compound  space group  system  theory  remark  A_iso(²⁹Si) [MHz]  anisotropic ²⁹Si hyperfine constant b (A∥ = a + 2b) [MHz]
alpha-quartz SiO2  P3221  Hf on Si's site next to S on O's site, charge -1, spin 1/2, about C1 symmetry, nucleus: Si with 4 O at 1.60 to 1.62 Å, 4.89 Å from the atom with the most spin  DD-PBE0 on HSE06 geometries  this charge is never the stable one; the isotropic part lacks core polarization  -34.3  -1.71